DFT results

r2SCAN predicts that Fe migration by the vacancy mechanism in hexagonal La2O3 (P-3m1) (path: the lowest for long-range travel within one plane, on La's site, paired with a vacancy of La, charge -3) (remark: a rival form or path lies close; the supercell may bias an open shell's anisotropy; not checked against measurements) has a migration barrier at a hydrostatic volume change of -1.5% of 1.558 eV, a migration barrier at -1% strain under uniaxial stress along [100] in the most favourable orientation of 1.466 eV and a migration barrier at +1% strain under uniaxial stress along [100] in the most favourable orientation of 1.485 eV.

rev-vdW-DF2 predicts that one Si atom filling a monovacancy 1.8 Å beneath the Ir(100) surface (remark: the real surface reconstructs, unlike this one) has a height of Si above the clean surface's top atoms of -1.81 Å, a displacement of Si from the lattice site of 0.01 Å, a distance from Si to the nearest Ir of 2.57 Å, a Bader charge of Si of 1.11 e and a largest displacement of a host atom of 0.08 Å.

HSE06 ΔSCF on r2SCAN+rVV10 geometries predicts that an F atom (bonded to Zr of the surface; F-surface Zr 1.99 Å; one of 2 alike) of reacted NF3 (split into NO (with O from the slab, with no bond to the surface) and 3 × F (on Zr)) on surface-hydroxylated m-ZrO2(-111) (4.5 OH_br/nm²) (surface concentration Γ = 0.75 nm⁻²) (remark: not checked against measurements; other products may be lower) has a core-level F 1s binding-energy shift (relative to F bonded to N in gaseous NF3) of -6.36 eV.

r2SCAN predicts that Bi on Hf's site in monoclinic HfO2 (P21/c) (charge +1, atom: O with 1 Bi at 2.14 Å and 3 Hf at 2.19 to 2.28 Å, 2.1 Å from the defect) has a Bader charge of O (ground state) of -1.25 e and a change in the Bader charge of O (from the perfect crystal) of 0.10 e.

harmonic transition-state theory on rev-vdW-DF2 gives the reaction C2* → 2 C* on Si-terminated C49-TiSi2(021) (axes a < c < b) (remark: this method missed its lab check on barriers) a log10 of the forward rate constant in s⁻¹ (200 °C) of 4.4, a log10 of the forward rate constant in s⁻¹ (300 °C) of 6.0, a log10 of the forward rate constant in s⁻¹ (400 °C) of 7.1 and a log10 of the backward rate constant in s⁻¹ (300 °C, per site at unit coverages) of -1.9.

HSE06 on r2SCAN geometries gives an H atom (neighbours Ga at 1.62 Å (which has 3 O), Zn at 1.84 Å (4 O); nearest O at 2.70 and 2.71 Å) at an O vacancy holding one H (charge -1; as H on metal; the missing O was bonded to 1 In, 1 Ga and 1 Zn; nearest metals Ga at 1.8 Å, Zn at 1.9 Å, In at 2.6 Å, Ga at 2.8 Å and Ga at 3.4 Å) in low-density amorphous InGaZnO4 (5.53 g/cm³) (remark: such values missed their lab check, which had only other elements; a learned potential made the glass; metals trap two of the electrons, and in HSE06 such forms are almost never as stable as charge +1) a quadrupole coupling C_Q of ²H of 0.069 MHz and a field-gradient asymmetry η of 0.32.

r2SCAN predicts that Ge on N's site in β-Si3N4 (P63/m) (on the N site with 3 Si neighbours at a mean 1.74 Å, net spin 1 μB at charge -2 and 0 μB at charge -3) (remark: it has rearranged away from the named sites; one charge is never the lowest (negative U); such energies were too low in their lab check) has a vertical photoionization energy (electron release from charge -3) of 2.13 eV and a vertical emission energy if radiative (hole capture at charge -3) of 2.86 eV.

RPBE//r2SCAN+rVV10 predicts that the reaction AsH3(g) → AsH2* + H* (dissociative adsorption) at the two atoms of one dimer (bare Si and bare Si) on bare Si(001)-2×1 surface with one Ga atom occupying the closest equivalent top-layer position that has no bond to the site (in-plane supercell area 2.36 nm²) (remark: not checked against measurements) has an adsorption energy before reaction (negative if bound) of -0.33 eV and a reaction energy (from the separated reactants to the product) of -1.89 eV.

HSE06-D3(BJ)//r2SCAN+rVV10 gives the reaction O-H* + Hf(OiPr)4 → O-Hf(OiPr)3* + iPrOH (Hf(OiPr)4 = tetraisopropoxohafnium) on methylated amorphous SiO2 with 2.8 Si-CH3/nm² and 1.4 OH/nm² (model of SiOCH) (in-plane cell area 1.45 nm²) (remark: r2SCAN+rVV10 missed its lab check on barriers; one patch of a glass that a learned potential made; the slab may have a lower form) an activation barrier (from the adsorbed state) of 0.24 eV and a transition-state energy (relative to the separated reactants) of -1.25 eV.

rev-vdW-DF2 predicts that Al(acac)Cl adsorbed on Al/Ir-terminated IrAl(110) (acac: acetylacetonate) has a net Bader charge on the adsorbate of -0.50 e, a work function change on adsorption (one adsorbate per 1.02 nm²) of -0.20 eV and a highest harmonic wavenumber of the adsorbate of 3030 cm-1.

ωB97X-D3(BJ) gives the gas-phase addition MoO2Br2 + H2 → Mo(OH)2Br2 a Hirshfeld charge on the Mo in the first reactant of 0.83 e, a H-H distance (reacting bond in the second reactant) of 0.76 Å and a H-H Mayer bond order (reacting bond in the second reactant) of 1.00.

LDA predicts that non-polar orthorhombic (Pbcn) HfO2 with Sn on 18.8% of the cation sites (stress-free, one quasi-random Hf26Sn6O64 cell) (remark: not checked against measurements) has a shortest edge of the pseudocubic cell of 4.867 Å, a middle edge of the pseudocubic cell of 5.149 Å and a longest edge of the pseudocubic cell of 5.644 Å.

HSE06 at r2SCAN's lattice gives the complex formed by hafnium substituting for aluminum and an oxygen interstitial in sapphire (Al2O3) (charge state +1, C1 symmetry) a bond length O-O (at the defect) of 1.392 Å.

ωB97M-V//ωB97X-D3(BJ) predicts that gaseous norbornadiene (name: bicyclo[2.2.1]hepta-2,5-diene) has a C 2p share of the orbital emptied by vertical ionization of 96 % and a root-mean-square radius of the orbital emptied by vertical ionization of 1.8 Å.

B2GP-PLYP-D3(BJ)//ωB97X-D3(BJ) predicts that dissociative electron attachment to gas-phase MnBr(CO)4 yielding Br⁻ and Mn(CO)4 (remark: not checked against measurements; a ground state's spin is unsure; spin-contaminated) has a thermochemical threshold energy at 0 K of 0.25 eV.

r2SCAN+rVV10 gives the 180° domain wall on (11-20) in wurtzite MgTe (the armchair inversion boundary, at +3% biaxial strain across the polar axis) (remark: not checked against measurements) a wall energy of 63.2 mJ/m², a barrier for the whole wall to move one step of 66.4 mJ/m², a field that removes the barrier for the whole wall to move at 0 K of 16 MV/cm and a change in polarization across the wall of 80.0 μC/cm².

scalar-relativistic r2SCAN predicts that the isolated neutral Ge–Pd diatomic system (energetically most favorable electronic state identified) has an energy of the next electron configuration found above the lowest (1.1 Å apart) of 0.10 eV, an energy of the next electron configuration found above the lowest (1.2 Å apart) of 0.52 eV, an energy of the next electron configuration found above the lowest (1.3 Å apart) of 0.16 eV, an energy of the next electron configuration found above the lowest (1.4 Å apart) of 0.12 eV, an energy of the next electron configuration found above the lowest (1.5 Å apart) of 0.31 eV and an energy of the next electron configuration found above the lowest (1.6 Å apart) of 0.44 eV.

r2SCAN+rVV10 predicts that wz-Al0.75Sc0.25N with a cation-site B concentration of 8.33% ((0001) film, biaxial strain ε = +1%, one Al32Sc12B4N48 quasirandom cell, no domain walls) (remark: not checked against measurements) has an elastic constant C11 of 293 GPa, an elastic constant C12 of 132 GPa, an elastic constant C13 of 121 GPa, an elastic constant C33 of 221 GPa and an elastic constant C44 of 107 GPa.

ωB97M-V//ωB97X-D3(BJ) predicts that the Cl⁻ + W(CF3)Cl4 dissociation channel of isolated W(CF3)Cl5⁻ (remark: not checked against measurements; far from the other functionals) has a dissociation energy at 0 K of 2.91 eV.

ωB97M-V/SMD//B3LYP-D4 with no outer waters and a literature proton hydration energy gives the aqueous-phase conversion of [Pd(NO3)(H2O)3]⁺ to [Pd(NO3)(OH)(H2O)2] with release of H⁺ (ligand, in any protonation state: nitrate) (remark: this method missed its lab check; the method's mean absolute error on like measurements is 4.1 log units) a pKa at 25 °C of 0.1 and a standard Gibbs energy of reaction at 25 °C of 0.4 kJ/mol.

RPBE ΔSCF on r2SCAN+rVV10 geometries predicts that a C atom (bonded to 3 H and N; one of 8 alike) of intact adsorbed Hf(NMe2)4 on pristine Ru(0001) (surface concentration Γ = 0.99 nm⁻²) (remark: not checked against measurements) has a core-level C 1s binding-energy shift (relative to C bonded to 3 H and N in gaseous Hf(NMe2)4, after adding the adsorbate-free surface's work function) of -0.47 eV.

HSE06-D3(BJ)//r2SCAN+rVV10 gives the reaction Ti(hfac)* + Hhfac(g) → Ti(hfac)2* + H* (on O) at a top Ti atom (originally bonded to 5 O) on bare anatase TiO2 (101) slab (1.55 nm² slab cell) (remark: not checked against measurements; a state may be metastable; crowded by its periodic images) a reaction energy of the ligand's uptake of -0.10 eV.

RPBE//r2SCAN+rVV10 gives H2 adsorbed on clean TiN(100) (in-plane cell area 1.16 nm²) (remark: not checked against measurements; its electronic state is in doubt) a molecular adsorption energy (negative if bound) of 0.08 eV.

r2SCAN gives chlorine substituting for carbon in 4H-SiC (4H polytype, charge -1, on the C site with 4 Si at 1.88 to 1.90 Å, atom: Cl with 4 Si at 2.19 to 2.65 Å, part of the defect) a Bader charge of Cl (ground state) of -0.88 e.